Simulation summary

- gas-phase dissociation TiCl3(SMe) → TiCl3 + SMe: CCSD(T)//ωB97X-D3(BJ) (remark: not checked against measurements; some of this molecule's thresholds have a large triples correction) bond dissociation energy at 0 K 2.87 eV
- alpha-quartz SiO2 (space group P3221), Al on Si's site next to interstitial Cu, charge 0, C1 symmetry, atom: the defect's Al, with 4 O as neighbours: r2SCAN single-atom (Einstein) wavenumber (stiffest axis, with all other atoms held) 635 cm-1, single-atom (Einstein) wavenumber (middle axis, with all other atoms held) 554 cm-1, single-atom (Einstein) wavenumber (softest axis, with all other atoms held) 463 cm-1
- zinc-blende SiGe (space group F-43m), vacancy of Si next to interstitial H, an ordered alloy, charge -1, spin 1, about C3v symmetry, nucleus: Si with 4 Ge at 2.40 Å, 6.14 Å from the atom with the most spin, mean of 3 alike: HSE06 net spin on the atom (in its Voronoi cell) 0.011 electrons, net s spin on the atom (in its PAW sphere) 0.001 electrons, net p spin on the atom (in its PAW sphere) 0.004 electrons
- O3(ads) on Pt(111): rev-vdW-DF2 zero-point energy change on adsorption 0.02 eV, net Bader charge on the adsorbate -0.64 e, work function change on adsorption (one adsorbate per 1.29 nm²) 0.24 eV, highest harmonic wavenumber of the adsorbate 800 cm-1
- clean (110) surface of molybdenum, bis(ethylbenzene)molybdenum adsorbed on a full inhibitor layer of acetylacetone (enol) (bound by Hacac → C5H7O2* + ½ H2; 3.3 per nm²), less one molecule per cell,, A = 1.54 nm², P = 10 Pa: transition-state theory on rev-vdW-DF2//r²SCAN+rVV10 (remark: not checked against measurements; with estimated vibrations) log10 of the equilibrium fractional coverage by the intact molecule, ignoring reactions (250 °C) -7.8
- amorphous Al2O3 with 7.2 OH per nm², reaction C4H7O2* + H* → C3H8 + CO2* at a full inhibitor layer of butanoic acid (bound by nPrCOOH + OH* → C4H7O2* + H2O; 4.5 per nm²), 1.11 nm² cell: rev-vdW-DF2//r²SCAN+rVV10 (remark: r2SCAN+rVV10 missed its lab check on layers' densities and losses; one patch of a glass that a learned potential made; the slab has a lower form) activation barrier 2.46 eV
- reaction of adsorbed cyclo[C(CHC)CH(O)CHCHCHCH] with adsorbed O to adsorbed cyclo[C(CHC)CH(O)CCHCHCH] and OH on Ru(10-15): rev-vdW-DF2 (remark: not checked against measurements) reaction energy (each species adsorbed separately) 0.87 eV
- insertion reaction SiH2Cl2 + SiCl2 → SiH2ClSiCl3 in the gas phase: ωB97X-D3(BJ) Si-Cl distance (reacting bond in the first reactant) 2.04 Å, Si-Cl Mayer bond order (reacting bond in the first reactant) 1.18, Hirshfeld charge on the Si in the first reactant 0.35 e